Experiment gives HfO2 (phase not stated) a band gap of 5.8 eV.
Q: What does mBJ give for anatase HfO2?
A: The calculated band gap is 6.14 eV.

Q: What does DFT (LDA) give for Sr2ZrRuO6 (space group I4/m) (at 4.5 GPa)?
A: The magnetic moment is 0.20 μB per atom.

Task: estimate the DFT-r2SCAN result for YScGaN3 (space group P3m1, No. 156) (constrained to the YScInN3 lattice).
Answer: hole mass (harmonic mean over directions) 0.645 m_e

Task: estimate the DFT-PBEsol result for VNbN2 (space group P-6m2, No. 187).
Answer: density 7.463 g/cm³, mean distance to the nearest neighbour 2.109 Å, lattice constant a 2.837 Å, lattice constant c 5.486 Å and mean distance from the V site to its 6 nearest neighbours 2.080 Å

Task: estimate the DFT-PBEsol result for HfNb3O8 (space group Immm, No. 71) (ε_biax = -0.8% in the (001) plane).
Answer: density of states within about 0.4 eV of the Fermi level 0.511 states/eV per atom, energy relative to the unstrained cell 2.626 meV/atom and mean in-plane stress, positive in tension -4.458 GPa

In the lab, PbS (Fm-3m) shows a longitudinal speed of sound of 3.75 km/s (298 K), a transverse speed of sound of 1910 m/s, or 1.91 km/s (NaCl type) and a Debye temperature of 227 K (cubic, single crystal).
Task: estimate the SevenNet-0 (machine-learned potential) result for B1 PbS.
Answer: longitudinal speed of sound in a polycrystal 3.304 km/s, transverse speed of sound in a polycrystal 1.764 km/s and elastic Debye temperature 195.2 K

Experimentally, Co2SiO4 (orthorhombic, Pnma) has an ordered moment of 3.3 μB (for Co, 4.2 K).
Task: estimate the DFT-PBE result for Co2SiO4 (space group Fd-3m, No. 227) (ferromagnetic).
Answer: density of states within about 0.4 eV of the Fermi level 0.595 states/eV per atom, spin polarisation near the Fermi level -97.95 % and largest spin moment on one atom 2.593 μB

Q: What does DFT-PBEsol give for SnCS4 (space group C2/m, No. 12)?
A: The hole mass (harmonic mean over directions) is 0.200 m_e.

Task: estimate the DFT (LDA) result for Ti (space group P6/mmm) (+1% biaxial strain in the (10-10) plane).
Answer: density of states within about 0.2 eV of the Fermi level 1.026 states/eV per atom

Q: What does DFT-r2SCAN give for LuScAl2O6 (space group I-42m) (remark: without LO-TO splitting)?
A: The highest zone-center phonon is 846 cm⁻¹.

Task: estimate the DFT-PBEsol result for BaH2 (space group Pnma, No. 62).
Answer: calculated band gap 2.50 eV

Q: What does DFT-r2SCAN give for Mg2Zn3O5 (space group Imm2, No. 44) (ε_biax = +3% in the (010) plane)?
A: The energy relative to the unstrained cell is 15.65 meV/atom and the mean in-plane stress, positive in tension is 7.131 GPa.

Task: estimate the DFT-r2SCAN result for Fe3Co2Ni7 (space group P-4m2, No. 115) (ε_biax = +2.4% in the (001) plane).
Answer: volume 11.0 Å³ per atom

Q: What does DFT-r2SCAN give for Sn6C5Ge (space group P3m1)?
A: The calculated band gap is 0.00 eV.

Q: What does BLYP give for ScInN2 (space group Cm, No. 8)?
A: The formation energy is -0.91 eV per atom.

Q: What does DFT-PBE give for Na (space group P63/mmc, No. 194)?
A: The density of states within about 0.2 eV of the Fermi level is 0.463 states/eV per atom and the mean Fermi velocity is 10.31 10⁵ m/s.

Task: estimate the SevenNet-l3i5 (machine-learned potential) result for AuAg3In (space group R3m) (-0.75% biaxial strain in the (0001) plane).
Answer: energy relative to the unstrained cell 0.566 meV/atom and mean in-plane stress, positive in tension -0.630 GPa

Q: What does MACE-MPA-0 (machine-learned potential) give for Ga2PSb (space group R3m, No. 160)?
A: The volume is 25.3 Å³ per atom.

Task: estimate the DFT-PBEsol result for FeB-type TiSi (space group Pnma).
Answer: longest distance from Si to its first shell of neighbours 2.742 Å

Q: What does DFT-PBEsol give for YTaO4 (space group Pmn21, No. 31)?
A: The bulk modulus is 104 GPa.

Q: What does PBE+U give for In2FeNiO6 (space group C2/c)?
A: The largest spin moment on one atom is 4.190 μB.

Task: estimate the vdW-DF-cx result for InGaNSb (space group Cm).
Answer: formation energy -0.06 eV per atom

Q: What does PET-OMAD-S (machine-learned potential) give for MgScGaSnN4 (space group Pm, No. 6) (+3.6% (100) biaxial strain, out-of-plane dimension fixed)?
A: The energy relative to the unstrained cell is 32.57 meV/atom and the mean in-plane stress, positive in tension is 10.07 GPa.

Q: What does DFT (LDA) give for GaAl2AsSb2 (space group P3m1, No. 156) (ε_biax = -2.25% in the (0001) plane) (remark: without LO-TO splitting)?
A: The highest zone-center phonon is 368 cm⁻¹.

Q: What does DFT-PBEsol give for ZnSiN2 (space group R3m)?
A: The formation energy is -0.58 eV per atom.

Task: estimate the PBE+D3(BJ) result for defect chalcopyrite HgGa2Se4 (space group I-4, No. 82) (ε_biax = -1% in the (110) plane).
Answer: hole mass (harmonic mean over directions) 0.243 m_e

In experiments on GaAs (F-43m), the formation enthalpy is -71 kJ/mol, or -0.368 eV/atom (298 K).
Q: What does PBEsol+D3(BJ) give for wurtzite GaAs (space group P63mc, No. 186)?
A: The formation energy is -0.26 eV per atom.

Task: estimate the PBE+D3(BJ) result for a 2D form of Al4TeSe2S (remark: doubtful).
Answer: ionization energy 5.72 eV

Q: What does DFT-PBEsol give for a sheet of CrBr3 (+1.5% biaxial strain in its plane)?
A: The largest spin moment on one atom is 2.861 μB.

Q: What does HSE06@PBE give for Cs2HgF4 (space group I4/mmm, No. 139) (under an applied pressure of 2 GPa)?
A: The calculated band gap is 3.73 eV.

Task: estimate the DFT-PBE result for a 2D form of ReWSe4.
Answer: work function 4.69 eV

Q: What does rSCAN give for WAsBr (space group P-6m2, No. 187)?
A: The density of states within about 0.2 eV of the Fermi level is 0.690 states/eV per atom.